{"compound": "ZrSe2(1L)/Al2Se3(1L) stack (polar Al2Se3, α-In2Se3 prototype)", "system": "1×1 on 1×1 cells, the polar layer strained to fit, the polar layer's dipole towards ZrSe2, which lies on its fourfold side", "method": "rev-vdW-DF2", "remark": "not checked against measurements; rough, as the gap is nearly or fully closed; sensitive to the choice of valence shells", "binding energy per area between adjacent layers [meV/Å²]": 19.09, "vertical distance between the nearest atomic planes of adjacent layers [Å]": 3.080}
{"compound": "HfO4Zr", "space_group": "Pc, No. 7", "system": "defect pair of a Ga dopant on a Hf site and a Ta dopant on a Hf site, an ordered alloy, in its lowest form at each charge", "method": "DD-r²SCAN", "remark": "not checked against measurements", "relaxation volume for q = -2, EF at the VBM [Å3]": 4.1, "ΔV_rel (q = -2, EF = EC) [Å3]": -0.3, "slope of defect formation energy vs. (001) biaxial tensile strain, charge state -2, Fermi level at VBM [meV/%]": -203, "strain coefficient of the formation energy for uniaxial stress along [100], tension positive, charge state q = -2, EF = VBM [meV/%]": -95}
{"compound": "wurtzite AlN", "space_group": "P6_3mc, No. 186", "system": "defect pair of a Hf dopant on an Al site and a Zr dopant on an Al site, charge 0, spin 1, about Cs symmetry, nucleus: Al with 4 N at 1.87 to 1.92 Å, 4.67 Å from the atom with the most spin", "method": "HSE06", "remark": "the ground state is unsure; the isotropic part lacks core polarization", "²⁷Al isotropic hyperfine coupling constant [MHz]": 8.82, "b(²⁷Al) = (A∥ − A_iso)/2 [MHz]": 0.47}
{"compound": "bilayer of α-In2Se3-type In2Te3 (fourfold side down) in AbBcA BcCaB stacking", "system": "sites lettered from the bottom, anions in capitals", "method": "rev-vdW-DF2", "remark": "not checked against measurements; rough, as the gap is nearly or fully closed; a layer's own planes slip at some shifts, so it may keep its form only by symmetry; sensitive to the choice of valence shells", "vertical distance between the nearest atomic planes of adjacent layers [Å]": 3.029}
{"compound": "conversion of adsorbed dicarbonyl(cyclopentadienyl)ethylruthenium to Ru(CH3CH)Cp(CO)2* + H* on Ru(10-15) precovered by 4.1 C2H5 per nm²", "system": "1.69 nm² cell", "method": "rev-vdW-DF2", "remark": "this method missed its lab check on clean surfaces' barriers; any barrier to entering the layer is left out", "ETS − E(gas-phase reactant) [eV]": -1.97}
{"compound": "HfF4 (100)", "system": "top Hf atom (originally bonded to 6 F) carrying 1 en (en = ethylenediamine), 1.52 nm² cell", "method": "r²SCAN+rVV10", "atomic charge of Hf from Bader analysis [e]": 2.86, "total ligand charge from Bader analysis [e]": 0.28, "outward displacement of the Hf atom [Å]": 0.12, "shortest Hf–surface bond length [Å]": 2.11, "number of remaining Hf–surface bonds": 5}
{"compound": "4H-CSi", "system": "defect pair of a Cl dopant on a C site and a Ti dopant on a Si site, 4H polytype, charge +1, spin 1, on the quasi-cubic site of C and the quasi-cubic site of Si, about Cs symmetry, nucleus: Si with 4 C at 1.88 to 1.90 Å, 5.68 Å from the atom with the most spin", "method": "r²SCAN on HSE06 geometries", "remark": "the ground state is unsure", "Voronoi spin population of the atom [electrons]": 0.021}
{"compound": "hexagonal La2O3", "space_group": "P-3m1, No. 164", "system": "Ni dopant on a La site, charge +1, spin 2, about Cs symmetry, nucleus: La with 7 O at 2.35 to 2.79 Å, 3.93 Å from the atom with the most spin, mean of 2 alike", "method": "PBEsol on HSE06 geometries", "remark": "hardly checked against measurements for such a metal; a lower, rearranged state exists; the isotropic part lacks core polarization", "isotropic hyperfine constant a_iso of ¹³⁹La [MHz]": 5.60, "¹³⁹La dipolar hyperfine term A_dip (A∥ = A_iso + 2A_dip) [MHz]": 1.51}
{"compound": "bare NiSi(010), in the setting Pnma, whose b is the shortest axis", "system": "Co atom (bonded to H and 6 C, and to 2 Si of the surface) of intact adsorbed CoCp2, coverage 0.89 per nm²", "method": "PBEsol ΔSCF on r²SCAN+rVV10 geometries", "remark": "its lab check passed, but had no case like this; the thin slab distorts; the surface is metastable, as it has a lower form; partly dissociated, with a bond stretched by over 18%; its calibration, in a metal, may not carry over; a bond of the surface opens; less sure for a transition metal in a compound", "BE(Co 2p3/2) relative to the Fermi edge with single-line experimental calibration [eV]": 778.68}
{"compound": "interstitial O in a non-crystalline In-Ga-Zn mixed oxide (In:Ga:Zn = 10:1:1 by moles of metal)", "system": "at a site where it rests at charge 0 as a peroxide ion, with O bonded to In at 2.17 Å, In at 2.21 Å, and O bonded to In at 2.16 Å, In at 2.24 Å", "method": "HSE06 (relaxed in HSE06)", "remark": "a learned potential made the glass; not checked against measurements, and a related check on crystals missed; the RPA puts such levels lower in energy; one site in one model; includes a lasting rearrangement of the glass", "charge-state transition level (0/−2) under the CBM [eV]": 0.26}
{"compound": "H abstraction from HCOOH* to give COOH* and H* on Mo(321) bearing 1.2 PhEt per nm²", "system": "1.67 nm² cell, PhEt: ethylbenzene", "method": "rev-vdW-DF2", "remark": "this method missed its lab check on clean surfaces' barriers; any barrier to entering the layer is left out", "ETS − E(gas-phase reactant) [eV]": -1.46}
{"compound": "monoclinic ZrO2", "space_group": "P21/c", "system": "Cl on O's site next to a vacancy of O, charge 0, spin 1/2, on the O site with 3 Zr at a mean 2.09 Å and the O site with 3 Zr at a mean 2.09 Å, about C1 symmetry, nucleus: Zr with 7 O at 2.06 to 2.25 Å, 3.36 Å from the atom with the most spin", "method": "r²SCAN on HSE06 geometries", "Voronoi spin population of the atom [electrons]": 0.023}